DFT results

Zn$_2$SnO$_4$ (P$_{4122}$) with 25% Mo substitution for Sn (3.1×10²¹ cm⁻³), neutral dopants in a periodic supercell, undoped r2SCAN lattice parameters, without SOC by r2SCAN (remark: not checked against measurements) -> average majority-spin Mo d-level energy in the conduction band above the valence-band edge 2.74 eV, lower edge of the majority-spin Mo d band in the conduction band relative to the VBM 2.51 eV, majority-spin Mo d band top in the conduction band, referenced to the valence band maximum 2.94 eV, occupancy of the Mo d level in the conduction band, majority spin 0.0 %, localization on Mo of the majority-spin Mo d level in the CB 75 %